Simulation summary

alpha-titanium
functional: HISS
density of states within about 0.4 eV of the Fermi level: 0.617 states/eV per atom

alpha-molybdenum diboride (space group P6/mmm)
functional: HSE06
density of states within about 0.4 eV of the Fermi level: 0.410 states/eV per atom

Sc3Ni3LiZn2Al3 (space group Imm2)
functional: r²SCAN+rVV10
density of states within about 0.4 eV of the Fermi level: 0.474 states/eV per atom
energy of mixing from ScNiZnAl and ScNiLiAl in the F-43m structure: -7.563 meV/atom

CaYAgCu (space group F-43m)
functional: PBEsol
density of states within about 0.4 eV of the Fermi level: 0.691 states/eV per atom

Zr2MoN3 (space group C2/m), neutral N vacancy (site 2 of 4), 36-atom cell
functional: PBEsol
density of states within about 0.4 eV of the Fermi level: 0.343 states/eV per atom

BaCoGa4 (space group Pmma), neutral Ga vacancy (7-fold site), 24-atom cell
functional: optB88-vdW
density of states within about 0.4 eV of the Fermi level: 0.567 states/eV per atom

TiO (space group P-62m), La substituting for Ti (6-fold site), 1 in 18
functional: PBEsol
density of states within about 0.4 eV of the Fermi level: 0.183 states/eV per atom

MgTiZn6 (space group P4/mmm), point defect Cd_Mg, 1 out of 4
functional: AM05
density of states within about 0.4 eV of the Fermi level: 0.513 states/eV per atom

BaPtSn3 (space group I4mm), neutral Pt-on-Sn antisite (9-fold site), 25-atom cell
functional: TM
density of states within about 0.4 eV of the Fermi level: 0.390 states/eV per atom

IrCo6Ni5 (space group Cmmm), point defect Ru_Co (next to 4 Co, 2 Ir and 6 Ni), 1 out of 18
functional: r²SCAN+rVV10
density of states within about 0.4 eV of the Fermi level: 0.860 states/eV per atom
spin polarisation near the Fermi level: -57.39 %
net spin moment of the cell: 46.98 μB
largest spin moment on one atom: 2.057 μB

Mg2AuSn (space group P4/mmm)
functional: r2SCAN
density of states within about 0.4 eV of the Fermi level: 0.306 states/eV per atom

Ru3Ir (space group P63/mmc), Ni substituting for Ru, 1 in 18
functional: PBEsol
density of states within about 0.4 eV of the Fermi level: 0.879 states/eV per atom

Ba2Pt8As (space group Cm), point defect La_Ba, 1 out of 6
functional: r²SCAN+SOC
density of states within about 0.4 eV of the Fermi level: 0.497 states/eV per atom

Ba5SrMg4 (space group P4/mmm), Y substituting for Ba (4-fold site), 1 in 20
functional: LDA
density of states within about 0.4 eV of the Fermi level: 0.980 states/eV per atom

LuPd2Si (space group Pnma)
functional: r²SCAN+D3(BJ)-ATM
density of states within about 0.4 eV of the Fermi level: 0.354 states/eV per atom

manganese distannide (space group I4/mcm), point defect Ca_Mn, 25% Ca doping
functional: LDA
density of states within about 0.4 eV of the Fermi level: 0.670 states/eV per atom
spin polarisation near the Fermi level: -23.67 %
net spin moment of the cell: 5.67 μB
largest spin moment on one atom: 3.059 μB

Zr4RuPd (space group P4/mmm), neutral Ru vacancy, 24-atom cell
functional: rVV10
density of states within about 0.4 eV of the Fermi level: 0.830 states/eV per atom

SrZn3 (space group Pmmn), point defect Mg_Zn (site 1 of 2), 8.33% Mg doping
functional: HSE06
density of states within about 0.4 eV of the Fermi level: 0.424 states/eV per atom

RbPd2F5 (space group Imma), point defect V_Rb×, 32-atom simulation cell
functional: PBEsol
density of states within about 0.4 eV of the Fermi level: 0.533 states/eV per atom

MoNi5 (space group F-43m), point defect Ti_Mo, 1 out of 4
functional: r2SCAN
density of states within about 0.4 eV of the Fermi level: 0.895 states/eV per atom

TaCrN (space group P31m)
functional: HSE06
density of states within about 0.4 eV of the Fermi level: 0.417 states/eV per atom

Mg15Sb (space group P-6m2), point defect V_Mg× (site 5 of 5), 48-atom simulation cell
functional: PBEsol
density of states within about 0.4 eV of the Fermi level: 0.413 states/eV per atom

VMoMnFeAl (space group R3m), neutral vanadium antisite on the Al site, 35-atom simulation cell
functional: LDA
density of states within about 0.4 eV of the Fermi level: 0.758 states/eV per atom

Ca3Zn2Ga (space group P-3m1)
functional: BEEF-vdW
density of states within about 0.4 eV of the Fermi level: 0.571 states/eV per atom

Zr2Ta3WC6 (space group P-3m1), point defect O_i×, 36-atom simulation cell
functional: AM05
density of states within about 0.4 eV of the Fermi level: 0.310 states/eV per atom

Sr2Ag3AlSn4 (space group P-4m2), point defect V_Ag× (5-fold site), 30-atom simulation cell
functional: r²SCAN+rVV10+SOC
density of states within about 0.4 eV of the Fermi level: 0.297 states/eV per atom

Zr2Pt2TeS2Se5 (space group Pm)
functional: rev-vdW-DF2
density of states within about 0.4 eV of the Fermi level: 0.188 states/eV per atom
energy of mixing from Zr2Pt2S3Se5 and Zr2Pt2Te3Se5 in the Pm structure: 60.88 meV/atom

Pt7Sn (space group Fm-3m)
functional: PBEsol
density of states within about 0.4 eV of the Fermi level: 0.972 states/eV per atom

MgY6Ru5 (space group C2/m), point defect Pd_Ru (site 3 of 3), 1 out of 10
functional: HSE06
density of states within about 0.4 eV of the Fermi level: 0.421 states/eV per atom

La16Sb4Se11S (space group Fmm2)
functional: HSE06
density of states within about 0.4 eV of the Fermi level: 0.461 states/eV per atom

Sc3Pt2Cu3 (space group P-62m)
functional: r2SCAN
density of states within about 0.4 eV of the Fermi level: 0.646 states/eV per atom

SrZrPd2 (space group P4/mmm), neutral Zr vacancy, 32-atom cell
functional: PBEsol
density of states within about 0.4 eV of the Fermi level: 0.609 states/eV per atom